Simulation summary

* trigonal HfTaSnS6 (P3m1, #156): rVV10 density of states within about 0.4 eV of the Fermi energy 0.258 states/eV per atom
* Ti5TaSb2 (P-4m2): mBEEF density of states within about 0.4 eV of the Fermi energy 1.317 states/eV per atom
* MoPt2-type WPt2, In on the Pt site (InPt), 25% In substitution: SCAN+rVV10 density of states within about 0.4 eV of the Fermi energy 0.570 states/eV per atom
* cubic NbC, Cr on the Nb site (CrNb), 1 in every 16 substituted: r2SCAN meta-GGA density of states within about 0.4 eV of the Fermi energy 0.369 states/eV per atom, spin polarisation in the vicinity of the Fermi level 4.71 %, highest spin magnetic moment among all atomic sites 2.333 μ_B
* cubic ordered Ta0.5Nb0.5W (F-43m, #216), Ti on the Nb site (TiNb), 1 in every 8 substituted: vdW-DF-cx density of states within about 0.4 eV of the Fermi energy 0.743 states/eV per atom
* orthorhombic ordered Hf0.25Zr0.75Bi (Pmmn, #59), neutral Zr on the Hf site (ZrHf), periodic cell with 32 atoms: rVV10 density of states within about 0.4 eV of the Fermi energy 0.607 states/eV per atom
* Ta3NbZn12 (P-6m2): HSE06 hybrid DFT density of states within about 0.4 eV of the Fermi energy 0.432 states/eV per atom, mixing enthalpy with respect to P-6m2 TaZn3 and P-6m2 NbZn3 0.429 meV per atom
* orthorhombic Ta5Nb3Co (Imm2, #44): r2SCAN meta-GGA density of states within about 0.4 eV of the Fermi energy 0.944 states/eV per atom, mixing enthalpy with respect to I4/mmm Ta8Co and I4/mmm Nb8Co 4.914 meV per atom